Simulation summary

ωB97M-V/SMD//B3LYP-D4 gives the intermediate in the aqueous oxidation of the Ge-Sn bond of Ge(OH)3-SnH3 (a cluster model of GeSn) by peracetic acid (3 further explicit waters, etchant at 1 mol/L, multistep oxidation; at this point: adduct) a Ge-Sn Wiberg bond order (bond to the leaving group) of 0.86, an intrinsic atomic orbital charge on the central Ge of 1.22 e and an intrinsic atomic orbital charge on the leaving Sn of 0.57 e.